- HfTi2MoN4 [P3m1]: vdW-DF-cx D(E) averaged from about 0.2 eV below to about 0.2 eV above EF 0.566 states/eV per atom
- ScBN2 [P-6m2], on the lattice of AlBN2: DFT (LDA) (remark: doubtful) D(E) averaged from about 0.2 eV below to about 0.2 eV above EF 0.079 states/eV per atom
- BaPt5 [P6/mmm], -1.5% biaxial strain in the (0001) plane, other dimensions held: DFT-PBE D(E) averaged from about 0.2 eV below to about 0.2 eV above EF 0.637 states/eV per atom, elastic strain energy 9.214 meV atom⁻¹, direction-averaged in-plane stress σip (positive for tension) -4.893 GPa
- VPtS4 [P2/m]: DFT-r2SCAN D(E) averaged from about 0.2 eV below to about 0.2 eV above EF 0.432 states/eV per atom, spin polarization around the Fermi energy 64.07 %, largest on-site spin moment 1.212 Bohr magnetons
- Mg2PdZn [P4/mmm]: DFT-PBEsol D(E) averaged from about 0.2 eV below to about 0.2 eV above EF 0.299 states/eV per atom
- LuPdGe [P63mc]: DFT-r2SCAN D(E) averaged from about 0.2 eV below to about 0.2 eV above EF 0.619 states/eV per atom
- RbAsTe2 [P4/mbm], on the lattice of KAsTe2: DFT-r2SCAN D(E) averaged from about 0.2 eV below to about 0.2 eV above EF 0.612 states/eV per atom
- Ti3Al5 [Pmmm]: DFT-PBEsol D(E) averaged from about 0.2 eV below to about 0.2 eV above EF 0.588 states/eV per atom
- CoAu2In3 [P3m1]: DFT-PBE (remark: doubtful) D(E) averaged from about 0.2 eV below to about 0.2 eV above EF 0.630 states/eV per atom
- CdGa2As2 [Cmmm]: DFT (LDA) (remark: doubtful) D(E) averaged from about 0.2 eV below to about 0.2 eV above EF 0.403 states/eV per atom
- ZrVW [Imma], -1.5% biaxial strain in the (001) plane: PW91 D(E) averaged from about 0.2 eV below to about 0.2 eV above EF 1.133 states/eV per atom
- AgIn [P-6m2]: DFT-r2SCAN D(E) averaged from about 0.2 eV below to about 0.2 eV above EF 0.274 states/eV per atom, ⟨vF⟩ 12.06 10⁵ m/s
- CsKWF6 [F-43m]: PW91 D(E) averaged from about 0.2 eV below to about 0.2 eV above EF 1.632 states/eV per atom
- ScSbGe2Te2 [P4mm], +0.5% biaxial strain in the (001) plane: DFT-PBEsol (remark: doubtful) D(E) averaged from about 0.2 eV below to about 0.2 eV above EF 0.493 states/eV per atom
- Hg2PCl [P3m1]: LDA (VWN) D(E) averaged from about 0.2 eV below to about 0.2 eV above EF 0.165 states/eV per atom
- NbWS4 [Cm]: optB88-vdW D(E) averaged from about 0.2 eV below to about 0.2 eV above EF 0.494 states/eV per atom